First-principles data

Ga2Ni2O5 in C2, #5 / r2SCAN+U / magnetisation μ0M: 0.13 T / lowest energy among non-FM spin configurations, referenced to FM: -43 meV per magnetic atom
AlCr2TaC2 in P63/mmc, #194 / PBEsol / E_f: -0.32 eV atom⁻¹